compound  system  method  remark  result
clean Si(100)-p(2×2) asymmetric-dimer surface after addition of 10.2 Cl/nm²  one impact of a neutral 25 eV Kr atom, normal incidence aimed 1.55 Å from one Cl and 1.81 Å from another, these lying 0.7 Å and 1.9 Å below the top respectively, slab at 0 K, host's highest atom as depth zero with negative values above it  r2SCAN molecular dynamics  one trajectory, not a mean  instantaneous penetration depth of the projectile at 1.3 fs -2.83 Å; instantaneous penetration depth of the projectile at 9.8 fs -2.19 Å; instantaneous penetration depth of the projectile at 18.4 fs -1.54 Å; instantaneous penetration depth of the projectile at 27.2 fs -0.89 Å; instantaneous penetration depth of the projectile at 34.7 fs -0.38 Å; instantaneous penetration depth of the projectile at 36.7 fs -0.25 Å
HfO₂(1̄11) (monoclinic, clean surface)  one impact of a neutral 25 eV F atom, normally incident, aimed 0.80 Å from O at depth 1.2 Å and 1.59 Å from Hf at depth 1.2 Å, substrate temperature 0 K, depths relative to the highest substrate atom, negative above it  r2SCAN molecular dynamics  one trajectory, not a mean  instantaneous penetration depth of the projectile at 22.1 fs 0.74 Å; instantaneous penetration depth of the projectile at 29.5 fs 1.23 Å; instantaneous penetration depth of the projectile at 52 fs 2.21 Å; instantaneous penetration depth of the projectile at 120.3 fs 2.92 Å; instantaneous penetration depth of the projectile at 194.5 fs 2.72 Å; instantaneous penetration depth of the projectile at 276.8 fs 2.51 Å
α-cristobalite SiO₂(101) with 4.9 OCH₃ per nm²  one impact of a neutral 50 eV Ar atom, incident along the normal, on a line that passes 2.00 Å from H 1.9 Å above the top and 1.51 Å from H 0.6 Å above the top, slab at 0 K, at the moment of the greatest force on the projectile  r2SCAN molecular dynamics  the slab is thin for this impact; one trajectory, not a mean  depth of the incident particle beneath the highest host atom (negative when above) 5.21 Å
bare amorphous InGaZnO4  one impact of a neutral 25 eV H atom, incident along the normal, aimed at a point 0.1 Å from the highest In atom, on a line that passes 1.69 Å from O at the top and 0.10 Å from In 1.2 Å below the top, slab at 0 K, depths below the host's highest atom, negative above it  r2SCAN molecular dynamics  the pseudopotentials make the closest collision's repulsion too high; one trajectory, not a mean; a learned potential made the glass  instantaneous penetration depth of the projectile at 5.4 fs -0.03 Å; instantaneous penetration depth of the projectile at 6.4 fs -0.63 Å; instantaneous penetration depth of the projectile at 7.3 fs -1.23 Å; instantaneous penetration depth of the projectile at 8.2 fs -1.83 Å
OH-terminated α-Al₂O₃(0001) with 15.3 bridging OH per nm²  one impact of a neutral 25 eV Ar atom, incidence along the normal, b = 1.63 Å to H at height 0.8 Å above the top and b = 1.67 Å to H at height 0.8 Å above the top, aimed 0.1 Å from the highest Al atom, slab at 0 K, depths referenced to the host's highest atom, positive below, negative above  r2SCAN molecular dynamics  one trajectory, not a mean  instantaneous penetration depth of the projectile at 67.5 fs -0.80 Å; instantaneous penetration depth of the projectile at 88.5 fs -1.41 Å; instantaneous penetration depth of the projectile at 103.5 fs -2.06 Å; instantaneous penetration depth of the projectile at 117 fs -2.73 Å; instantaneous penetration depth of the projectile at 129 fs -3.33 Å; instantaneous penetration depth of the projectile at 141 fs -3.93 Å
freely suspended single-layer graphene  one impact of a neutral 25 eV Cl atom, normal impact, aim point at in-plane distances of 1.10 and 1.11 Å from two outermost-layer C atoms, sample at 0 K, depths referenced to the topmost host atom, negative outward  r2SCAN molecular dynamics  one trajectory, not a mean  instantaneous penetration depth of the projectile at 0.8 fs -3.26 Å; instantaneous penetration depth of the projectile at 6 fs -2.63 Å; instantaneous penetration depth of the projectile at 11.3 fs -2.01 Å; instantaneous penetration depth of the projectile at 17.7 fs -1.33 Å; instantaneous penetration depth of the projectile at 23.3 fs -0.88 Å; instantaneous penetration depth of the projectile at 26.9 fs -0.70 Å
bare TiN(100) surface  one impact of a neutral 50 eV Ar atom, incidence angle 0° from the normal, aimed 0.1 Å from the highest Ti, line passing an Ti (depth 0.2 Å) at 0.10 Å and an N (depth 2.2 Å) at 0.10 Å, 0 K, depths below the host's topmost atom, negative if above  r2SCAN molecular dynamics  one trajectory, not a mean  instantaneous penetration depth of the projectile at 30.2 fs -0.99 Å; instantaneous penetration depth of the projectile at 46.9 fs -1.61 Å; instantaneous penetration depth of the projectile at 61.9 fs -2.24 Å; instantaneous penetration depth of the projectile at 75.8 fs -2.84 Å; instantaneous penetration depth of the projectile at 90.8 fs -3.50 Å; instantaneous penetration depth of the projectile at 106.1 fs -4.16 Å
pristine ruthenium (0001) surface  one impact of a neutral 25 eV Cl atom, incident at 90° to the surface plane, undeflected path 0.77 and 1.30 Å from Ru atoms at the top and 2.0 Å below it, respectively, target temperature 0 K, depth increasing inward from the highest host atom  r2SCAN molecular dynamics  one trajectory, not a mean  instantaneous penetration depth of the projectile at 0.7 fs -3.31 Å; instantaneous penetration depth of the projectile at 5.9 fs -2.68 Å; instantaneous penetration depth of the projectile at 11 fs -2.05 Å; instantaneous penetration depth of the projectile at 16.3 fs -1.42 Å; instantaneous penetration depth of the projectile at 20.2 fs -1.10 Å; instantaneous penetration depth of the projectile at 24.1 fs -0.98 Å
freestanding monolayer h-BN  one impact of a neutral 25 eV Ne atom, impinging along the normal, aimed 0.1 Å from the highest B, with the line 0.10 Å from an B atom and 1.38 Å from an N atom at the top, surface at 0 K, depths below the host's highest atom (above it negative)  r2SCAN molecular dynamics  one trajectory, not a mean  instantaneous penetration depth of the projectile at 0.8 fs -3.02 Å; instantaneous penetration depth of the projectile at 5 fs -2.37 Å; instantaneous penetration depth of the projectile at 9.3 fs -1.73 Å; instantaneous penetration depth of the projectile at 14.5 fs -1.02 Å; instantaneous penetration depth of the projectile at 16.4 fs -0.85 Å; instantaneous penetration depth of the projectile at 34.2 fs -1.09 Å
pristine molybdenum (110) surface  one impact of a neutral 50 eV Ar atom, target at 0 K, bombarded at 75° to the normal, line of incidence 1.83 and 1.43 Å from two Mo atoms in the top surface plane, depth zero at the highest host atom, negative on the vacuum side  r2SCAN molecular dynamics  one trajectory, not a mean  instantaneous penetration depth of the projectile at 26 fs -3.19 Å; instantaneous penetration depth of the projectile at 30.2 fs -3.02 Å; instantaneous penetration depth of the projectile at 63.9 fs -1.88 Å; instantaneous penetration depth of the projectile at 76.9 fs -1.74 Å; instantaneous penetration depth of the projectile at 89.9 fs -1.92 Å; instantaneous penetration depth of the projectile at 119.9 fs -2.97 Å